Simulation summary

PBEsol run on ordered Cs0.5Na1.5S in C2/m finished: lowest q = 0 optical phonon frequency ν_opt (minus sign if imaginary) = 20.08 cm^-1, ⟨ε∞⟩ = 3.701
PBE run on Pb2HfTiO6 in P4/mmm (remark: doubtful) finished: directional harmonic mean hole mass ⟨1/mh*⟩⁻¹ = 0.463 m₀
PET-OMat-S (machine-learned potential) run on GaAlTe3 in Imma finished: E_form = -0.2 eV per atom
GFN1-xTB (tight binding) run on NbSSe, freestanding sheet, +1% biaxial strain in its plane finished: lowest q = 0 optical phonon frequency ν_opt (minus sign if imaginary) = 136.4 cm^-1
PBEsol run on HfSn2S6, freestanding sheet finished: calculated band gap Eg = 1.0 eV
PBEsol run on WMoS2Se2, freestanding sheet (remark: doubtful) finished: electron affinity χ = 3.8 eV
PBEsol run on Zn3Al2S6 in R3 finished: directional harmonic mean hole mass ⟨1/mh*⟩⁻¹ = 1.106 m₀
WC run on YFe5 in P6/mmm finished: net magnetization = 1.5 μ_B/atom
LDA run on Y6InBN8 in C2/m finished: directional harmonic mean hole mass ⟨1/mh*⟩⁻¹ = 0.505 m₀
PBEsol run on MgNiTi2O6 in R3 finished: cell volume per atom = 10 Å³ per atom
PBE+U run on ordered Hf0.5Ti0.5O2 in I-4m2 finished: cell volume per atom = 13 Å³ per atom
BLYP run on NbV2MoS6 in R3 (remark: doubtful: it relaxed to a cell whose proportions differ from the given one's by over 8%) finished: cell volume per atom = 19 Å³ per atom
PBE run on wurtzite carborundum, started as wurtzite finished: relative energy vs. the R3m polymorph = 3.44 meV per atom
optB88-vdW run on Ti2Cr2AlN3 in P63mc finished: net magnetization = 0.5 μ_B/atom
LDA run on Ru2CoNiAl4 in Cmmm, -3% biaxial strain in the (001) plane finished: calculated band gap Eg = 0.0 eV
MACE-MPA-0+D3(BJ) (machine-learned potential) run on ordered In0.6Ga0.4As in Cm, -3% biaxial strain in the (100) plane finished: E(ε) − E(0) = 14.81 meV per atom, average in-plane stress (tensile positive) = -3.068 GPa
GW (G0W0@PBE) run on ZrSnS3Se in P3m1, at 3 GPa finished: calculated band gap Eg = 0.9 eV
PBE run on HfTi2GeO8 in Imm2 finished: calculated smallest valence-to-conduction band gap at the same k-point = 1.490 eV
PBE run on GeSi2O6 in C222, +1.6% uniaxial strain along [001] (remark: doubtful: the differences between the cells may be largely numerical noise or rounding) finished: directional harmonic mean hole mass ⟨1/mh*⟩⁻¹ = 2.774 m₀
LDA run on Ti2CN in Pmm2 finished: electronic density of states near the Fermi level (within about 0.2 eV) = 0.765 states/eV per atom, mean Fermi velocity ⟨vF⟩ = 2.271 10⁵ m/s
HSE06 run on Sr2BiH in P4/mmm (remark: doubtful: the step to a band edge, which was taken from another method's bands, may not hold here) finished: calculated band gap Eg = 0.4 eV
PBE run on CsGeI2Br in Pmmm, at 2 GPa finished: cell volume per atom = 37 Å³ per atom
PBEsol run on W2MoSi6 in C222, +1.5% biaxial strain in the (100) plane, other dimensions held finished: lowest q = 0 optical phonon frequency ν_opt (minus sign if imaginary) = 147.7 cm^-1
GFN1-xTB (tight binding) run on WSi3C4 in P3m1 (remark: doubtful: the cell is unstable against strain in DFT) finished: stiffness matrix element C44 = 68.14 GPa, Poisson's ratio (Hill) = 0.307, longitudinal wave speed cL in a polycrystal = 7.338 km/s, isotropic aggregate VS = 3.870 km/s, Debye temperature from elastic wave velocities = 564.8 K